Relaxed structures from a DFT study of the aqueous cleavage of the Si-N bond of Si(OSiH3)3-NHSiH3 (a cluster model of silicon oxynitride) by F⁻ with NH4⁺; 3 further explicit waters, its parts already together

They can include metastable forms and fragments. Learned potentials proposed many of the starting structures.

The reactants' complex (1 F, 23 H, 2 N, 6 O and 5 Si atoms, singlet), relaxed in B3LYP-D4 in a continuum of water:
37
pbc="F F F"
Si 1.453 -0.802 2.15
O 0.335 -0.662 0.929
Si 0.308 -0.717 -0.709
O 1.711 -0.022 -1.193
Si 2.961 -0.357 -2.231
O 0.289 -2.258 -1.218
Si 0.21 -3.862 -0.842
N -1.065 0.049 -1.317
Si -2.332 -0.658 -2.263
F -1.893 2.712 1.756
N -2.348 0.182 1.84
O 1.657 2.721 -0.139
O 0.621 2.868 2.406
O -1.108 2.962 -0.765
H 0.757 -0.459 3.409
H 2.583 0.122 1.91
H 1.949 -2.198 2.198
H 3.883 0.798 -2.184
H 2.436 -0.542 -3.604
H 3.656 -1.589 -1.791
H 1.531 -4.48 -1.095
H -0.816 -4.491 -1.704
H -0.156 -4.022 0.585
H -1.133 1.069 -1.168
H -3.403 0.357 -2.403
H -1.881 -1.068 -3.619
H -2.881 -1.866 -1.596
H -2.201 1.251 1.815
H -0.132 2.961 -0.651
H -2.595 -0.12 2.788
H -3.102 -0.09 1.201
H 1.801 1.803 -0.428
H 1.399 2.663 0.811
H 0.785 2.32 3.187
H -1.473 -0.279 1.549
H -1.45 2.906 0.163
H -0.357 2.794 2.223

The products' complex (1 F, 23 H, 2 N, 6 O and 5 Si atoms, singlet), relaxed in B3LYP-D4 in a continuum of water:
37
pbc="F F F"
Si 3.131 0.203 2.025
O 1.74 0.447 1.19
Si 1.192 -0.316 -0.32
O -0.201 -0.889 0.402
Si -0.634 -1.124 1.97
O 2.542 -1.298 -0.333
Si 3.089 -2.525 -1.278
N -2.266 -0.822 -2.197
Si -3.387 -1.256 -0.944
F 0.659 -1.005 -1.822
N -1.428 1.925 -1.875
O 1.195 1.175 -1.109
O 0.331 2.687 1.886
O -2.173 2.54 0.785
H 4.339 0.541 1.228
H 3.089 1.116 3.198
H 3.269 -1.184 2.534
H -1.068 0.134 2.623
H 0.466 -1.728 2.761
H -1.777 -2.068 1.972
H 4.343 -3.02 -0.66
H 3.389 -2.064 -2.657
H 2.114 -3.643 -1.339
H -1.28 -1.06 -2.044
H -3.224 -2.637 -0.418
H -3.249 -0.316 0.196
H -4.75 -1.126 -1.517
H -1.867 1.001 -2.119
H -1.792 2.239 -0.946
H 0.837 1.861 1.687
H -1.621 2.624 -2.597
H 1.518 1.895 -0.549
H -0.405 1.77 -1.771
H 0.29 2.73 2.853
H -2.531 -1.096 -3.145
H -2.595 1.729 1.109
H -1.285 2.559 1.223

An intermediate (1 F, 23 H, 2 N, 6 O and 5 Si atoms, singlet), relaxed in B3LYP-D4 in a continuum of water:
37
pbc="F F F"
Si 2.967 -0.576 -1.506
O 1.61 -0.583 -0.584
Si 0.032 0.15 -0.904
O 0.22 1.185 0.389
Si -0.473 2.539 0.992
O 0.545 0.718 -2.388
Si -0.128 1.57 -3.619
N -0.73 -1.404 -0.707
Si 0.117 -2.912 -0.578
F -1.583 0.86 -1.223
N 2.054 -0.424 2.176
O -3.822 0.519 0.288
O -0.333 -0.245 3.63
O -2.167 -1.118 1.845
H 2.771 -1.216 -2.829
H 3.5 0.795 -1.712
H 3.99 -1.356 -0.761
H -0.629 3.58 -0.055
H 0.426 3.061 2.051
H -1.799 2.266 1.598
H -1.28 0.852 -4.22
H 0.921 1.731 -4.656
H -0.57 2.917 -3.18
H -1.696 -1.471 -1.028
H 1.072 -3.191 -1.681
H -0.924 -3.976 -0.619
H 0.842 -3.047 0.709
H 1.867 -0.504 1.148
H 2.571 -1.246 2.502
H 1.151 -0.339 2.706
H 2.621 0.413 2.346
H -4.049 1.386 0.657
H -3.05 0.69 -0.295
H -0.548 0.644 3.949
H -1.068 -0.492 3.009
H -2.848 -0.509 1.481
H -1.584 -1.266 1.067

An intermediate (1 F, 23 H, 2 N, 6 O and 5 Si atoms, singlet), relaxed in B3LYP-D4 in a continuum of water:
37
pbc="F F F"
Si 1.377 1.393 2.798
O 0.961 1.028 1.246
Si 0.909 -0.355 0.329
O -0.511 -1.171 0.101
Si -1.276 -2.449 0.797
O 2.258 -0.853 -0.496
Si 3.541 -1.825 -0.152
N 0.451 0.773 -1.184
Si 1.436 2.251 -1.411
F 1.32 -1.33 1.701
N -2.541 1.246 1.919
O -2.347 1.377 -0.781
O -2.718 -0.71 -2.515
O -0.128 -1.098 -3.402
H 0.461 0.744 3.766
H 2.773 0.985 3.088
H 1.262 2.864 2.937
H -0.438 -3.672 0.752
H -1.64 -2.152 2.204
H -2.517 -2.685 0.019
H 3.107 -3.22 0.105
H 4.299 -1.322 1.019
H 4.425 -1.808 -1.342
H 0.442 0.174 -2.03
H 1.451 2.566 -2.858
H 0.788 3.349 -0.666
H 2.813 2.018 -0.938
H -0.543 1.053 -1.061
H -2.045 0.443 2.31
H -2.121 2.08 2.337
H -3.501 1.197 2.269
H -2.729 2.226 -1.047
H -2.45 1.327 0.229
H -2.636 0.02 -1.853
H -3.041 -1.471 -2.008
H 0.172 -1.964 -3.09
H -1.066 -1.03 -3.095
